{"formula": "Ca4MnTiO8", "sg": "P-1, No. 2", "xc": "a learned potential, at 300 K with vibrations, on a structure that the potential relaxed and DFT didn't", "mean atomic volume at T = 300 K from a machine-learned force field with lattice vibrations [Å³ per atom]": 12.00}
{"formula": "ordered Mg0.5Zn0.5SnAs2", "sg": "I-4, No. 82", "xc": "a learned potential, at 300 K with vibrations, on a structure that the potential relaxed and DFT didn't", "mean atomic volume at T = 300 K from a machine-learned force field with lattice vibrations [Å³ per atom]": 26.10}